Simulation summary

With MEAM (force field), we obtain for a CoFe₂Mn(112̄0) slab (P6̄m2) (4.9-Å-thick slab) a surface energy γ of 2.4 J/m^2.

Calculations on a Sn₂Pt₄YCa(112̄0) slab (P6̄m2) (11.3-Å-thick slab) with DFT (PBEsol) yield a surface energy γ of 1.2 J/m^2.